Simulation summary

| Formula | Symmetry | System | Method | Remark | Surface energy γ [J m-2] |
|---|---|---|---|---|---|
| gallium aluminum nitride (GaAlN2) | R3m, rhombohedral | (11-20) face, film 7.9 angstroms in thickness | rSCAN | doubtful: it includes the strain energy of another functional's geometry | 2.2 |
| C40 NbSi2 | P6422 | (0001) surface, 4.4 Å film | r2SCAN meta-GGA | doubtful: it includes the strain energy of another functional's geometry | 2.2 |